DFT results

When a V_Si⁰ center in ordered Sn₀.₁₂₅Ge₀.₇₅Si₀.₁₂₅ (Cm, No. 8) (32-site supercell, all Δμ = 0 relative to the elemental phases) is calculated with PET-MAD-S 1.6 (machine-learned potential), the E_f is 1.57 eV.
We ran r2SCANh on TlSe-type InGaTe2 (I4/mcm) and found that its calculated max. energy gap near EF is 0.443 eV and its calculated energy separation between the highest filled and lowest empty states is 0.443 eV.